First-principles data

crystal	system	method	remark	thermochemical threshold at 0 K [eV]
gas-phase dissociative electron attachment e⁻ + ZrCl3(OiPr) → ZrCl2(OiPr)⁻ + Cl	-	r²SCAN-D4//ωB97X-D3(BJ)	not checked against measurements	4.31
free-electron attachment to vapor-phase CHF=CH with dissociation into C2HF and H⁻	parent molecule: 2-fluorovinyl radical	B2GP-PLYP-D3(BJ)//ωB97X-D3(BJ)	not checked against measurements	1.47
the gas-phase dissociative ionization e⁻ + PCl2(NCO) → PCl(NCO) + Cl⁺ + 2 e⁻	-	PBE0-D3(BJ)//ωB97X-D3(BJ)	not checked against measurements	16.23
dissociative electron attachment to gas-phase CHBr3 yielding CHBr2⁻ + Br	-	ωB97M-V//ωB97X-D3(BJ)	not checked against measurements	0.80